DFT results

## Ru₂MoTi₃ (P4/mmm), (110) facet, 8.7 Å thick layer
BEEF-vdW results
remark: doubtful: it includes the strain energy of another functional's geometry
surface energy γ: 2.51 J m-2